Simulation summary

| Compound | Space group | System | Theory | Remark | Result |
|---|---|---|---|---|---|
| AgSbS₁₆F₆ | C2/c, no. 15 | at p = 1.5 GPa | HSE06+D3(BJ) | - | calculated minimum direct band gap 3.571 eV; harmonic average of the effective mass of holes over crystal directions 2.178 m_e |
| Ti-Ir compound Ti₃Ir | Immm, no. 71 | - | RPA@PBEsol | doubtful: it includes the strain energy of another functional's geometry | energy difference ΔE with respect to the Pm3̄n phase -1.17 meV per atom |
| MoNbSeTe₃ | P3m1, no. 156 | - | r2SCAN+rVV10 | - | net magnetization 0.14 μB per atom |
| cobalt silver antimonide (Co₂AgSb₄) | R3̄m, no. 166 | - | r2SCAN | - | ρ 8.402 g/cc; average nearest-neighbor distance ⟨dNN⟩ 2.650 Å; a-axis lattice constant 4.231 Å; c 27.25 Å; average distance from the Sb site to the atoms in its nearest-neighbour shell 2.922 Å |
| Sr-Pt-Pb compound SrPtPb | P2₁3, no. 198 | -1.5% biaxial strain parallel to (001) | PBEsol | - | cell volume per atom 29.0 Å³/atom |
| calcium lead titanium oxide (CaPb₂Ti₃O₉) | Cmmm, no. 65 | at p = 4.5 GPa | HSE06 | - | calculated band gap Eg 2.89 eV |
| Y-Zn-Ga compound Y₃ZnGa₂ | I4/mmm, no. 139 | I4/mmm ordered phase, 56% dissimilar pairs | r2SCAN | - | ΔEf -0.60 eV atom⁻¹ |
| InSbSSe₂ | P3m1, no. 156 | uniaxial strain ∥ [112̄0]: -1% | r2SCAN+D3(BJ) | - | average electron effective mass 0.18 m_e |